crystal  space group  system  theory  result
Sc2Fe3Si  P63/mmc  (10-10) surface, 4.2 Å film  PBEsol+DMFT  max. long-lived d moment (PM state) 2.320 μB; largest instantaneous d-shell magnetic moment 2.557 μB
Ca2TiRh4As3  P-4m2  Pb substituting for As (4-fold site), 1 in 9  OFR2  mean density of states in a window of roughly ±0.4 eV centred on E$_{F}$ 0.645 states/eV per atom
Ga$_{5}$NPAs$_{3}$  #8  -  r2SCAN+D3(BJ)+SOC  computed band gap 0.2 eV
Ag$_{4}$TeO$_{5}$ (100)  #87  12.4 Å thick film  r²SCAN  workfunction 6.3 eV